{"compound": "interstitial H near the interface of Si3N4 on the polar faces of Al0.25Ga0.75N", "system": "0.1 Å into the amorphous Si3N4 from interface 2, the N face, (000-1), of Al0.25Ga0.75N against Si3N4, bonded to 1 N at charge +1, bonded to 1 Si at charge -1", "method": "HISS", "remark": "one site in one model; the same calculation in HSE06 missed its lab check", "transition level above valence band of Al0.25Ga0.75N (+1/-1) [eV]": 3.49}
{"compound": "interstitial O near the Al₂O₃/Al₀.₂₅Ga₀.₇₅N(0001) interface", "system": "depth 3.8 Å in a-Al₂O₃ from interface 1 (Ga-face Al₀.₂₅Ga₀.₇₅N (0001) against Al₂O₃), coordinated by 2 Al and 1 O at q = 0, by 3 Al at q = -2", "method": "HSE06", "remark": "one site in one model; a metastable level; this method missed its lab check", "transition level above valence band of Al0.25Ga0.75N (0/-1) [eV]": 1.74, "transition level below conduction band of Al0.25Ga0.75N (0/-1) [eV]": 1.98, "transition level above valence band of amorphous Al2O3 (0/-1) [eV]": 2.27, "transition level below conduction band of amorphous Al2O3 (0/-1) [eV]": 3.17, "transition level above valence band of Al0.25Ga0.75N (-1/-2) [eV]": 1.40, "transition level below conduction band of Al0.25Ga0.75N (-1/-2) [eV]": 2.31}
{"compound": "vacant O site near the interface of SiO₂ on both polar faces of Al₀.₂₅Ga₀.₇₅N", "system": "1.0 Å into the a-SiO₂ layer from interface 1 with the (0001) metal face of Al₀.₂₅Ga₀.₇₅N", "method": "r²SCAN", "remark": "one site in one model; includes a wider rearrangement of the stack; the same calculation in HSE06 missed its lab check", "transition level above valence band of Al0.25Ga0.75N (+2/0) [eV]": 1.69}